With r2SCAN meta-GGA, we obtain for Mg2TiIr3 (Cmmm) an average Mg Bader charge of 1.62 e, an average Ti Bader charge of 1.62 e and an average Ir Bader charge of -1.62 e.
Calculations on Y2Si3 (Imm2) with r2SCAN meta-GGA yield an average Y Bader charge of 1.62 e and an average Si Bader charge of -1.08 e.
With r2SCAN+rVV10, we obtain for YFe (P6_3/mmc) an average Y Bader charge of 1.12 e and an average Fe Bader charge of -1.12 e.
With r2SCAN meta-GGA, we obtain for IrAl2 (Pnma) an average Ir Bader charge of -3.99 e and an average Al Bader charge of 2.00 e.
Calculations on MgMnFeO4 (P4_122) with r2SCAN+U yield an average Mg Bader charge of 1.75 e, an average Mn Bader charge of 1.84 e, an average Fe Bader charge of 1.82 e and an average O Bader charge of -1.35 e.
With r2SCAN meta-GGA, we obtain for Rh2AgSn4 (R-3m) an average Rh Bader charge of -0.93 e, an average Ag Bader charge of -0.20 e and an average Sn Bader charge of 0.51 e.
Calculations on K3Na3SrI8 (R-3m) with r2SCAN+rVV10 yield an average K Bader charge of 0.82 e, an average Na Bader charge of 0.87 e, an average Sr Bader charge of 1.54 e and an average I Bader charge of -0.83 e.
With r2SCAN meta-GGA, we obtain for CoRh3Pt2 (C2/m) an average Co Bader charge of 0.60 e, an average Rh Bader charge of 0.02 e and an average Pt Bader charge of -0.33 e.
With r2SCAN meta-GGA, we obtain for BaPdPt2In4 (R-3m) an average Ba Bader charge of 1.26 e, an average Pd Bader charge of -0.49 e, an average Pt Bader charge of -1.20 e and an average In Bader charge of 0.41 e.
With r2SCAN meta-GGA, we obtain for Y2Cu2Ge3 (Cmcm) an average Y Bader charge of 1.63 e, an average Cu Bader charge of -0.21 e and an average Ge Bader charge of -0.95 e.
Calculations on YbAuBi (P6_3mc) with r2SCAN+rVV10 yield an average Yb Bader charge of 1.39 e, an average Au Bader charge of -1.00 e and an average Bi Bader charge of -0.39 e.
With r2SCAN meta-GGA, we obtain for Y2Mg7 (Cmcm) an average Y Bader charge of 1.17 e.
With r2SCAN meta-GGA, we obtain for ScMg2Zn6 (P6/mmm) an average Sc Bader charge of 1.48 e, an average Mg Bader charge of 1.57 e and an average Zn Bader charge of -0.77 e.
Calculations on CuCoMnO4 (C222_1) with r2SCAN+U yield an average Cu Bader charge of 1.23 e, an average Co Bader charge of 1.40 e, an average Mn Bader charge of 2.00 e and an average O Bader charge of -1.16 e.
Calculations on Rb2CaYbBi2 (P-4m2) with r2SCAN+rVV10 yield an average Rb Bader charge of 0.72 e, an average Ca Bader charge of 1.34 e, an average Yb Bader charge of 1.22 e and an average Bi Bader charge of -2.01 e.
Calculations on Ba2Sr2In3 (R-3m) with r2SCAN meta-GGA yield an average Ba Bader charge of 1.05 e, an average Sr Bader charge of 1.25 e and an average In Bader charge of -1.53 e.
Calculations on ScAg6Al6 (Immm) with r2SCAN meta-GGA yield an average Sc Bader charge of 1.57 e, an average Ag Bader charge of -1.05 e and an average Al Bader charge of 0.79 e.
Calculations on Gd3Mg3Hg2Zn (P-62m) with r2SCAN meta-GGA yield an average Gd Bader charge of 1.40 e, an average Mg Bader charge of 1.25 e, an average Hg Bader charge of -2.53 e and an average Zn Bader charge of -2.88 e.
Calculations on RbAg3SeS (C2/m) with r2SCAN meta-GGA yield an average Rb Bader charge of 0.82 e, an average Ag Bader charge of 0.27 e, an average Se Bader charge of -0.75 e and an average S Bader charge of -0.88 e.
Calculations on Ba2MgAg3In4 (P-4m2) with r2SCAN meta-GGA yield an average Ba Bader charge of 1.26 e, an average Mg Bader charge of 1.32 e, an average Ag Bader charge of -0.72 e and an average In Bader charge of -0.42 e.
Calculations on Sc4MgCu3 (Pmmm) with r2SCAN meta-GGA yield an average Sc Bader charge of 1.37 e, an average Mg Bader charge of 1.03 e and an average Cu Bader charge of -1.93 e.
With r2SCAN+rVV10, we obtain for Ba2SnS4 (P2_1/m) an average Ba Bader charge of 1.52 e, an average Sn Bader charge of 1.53 e and an average S Bader charge of -1.14 e.
Calculations on CuZnCr4Se8 (F-43m) with r2SCAN meta-GGA yield an average Cu Bader charge of 0.50 e, an average Zn Bader charge of 0.84 e, an average Cr Bader charge of 1.26 e and an average Se Bader charge of -0.80 e.
With r2SCAN meta-GGA, we obtain for Ca2NiPd4As3 (P-4m2) an average Ca Bader charge of 1.45 e, an average Ni Bader charge of 0.07 e, an average Pd Bader charge of -0.46 e and an average As Bader charge of -0.38 e.